Mn diffusion along the Σ13 (431)[-111] symmetric tilt grain boundary in fcc Cu by DFT-r2SCAN (remark: this method missed its lab check) => activation energy for migration of the Mn–vacancy pair on Cu sites along [-111] 1.39 eV, activation energy for migration of the Mn–vacancy pair on Cu sites along [2-57] 1.49 eV